Simulation summary

Formula  System  Method  Remark  Adsorbate binding energy (negative = attractive) [eV]
HI on the (110) surface of molybdenum precovered with 4.5 N(CH3)2 species per nm²  lateral cell area: 1.12 nm²  rev-vdW-DF2  this method missed its lab check on clean surfaces; the layer rearranges into a higher form than its reference, and a lower one may exist  -0.43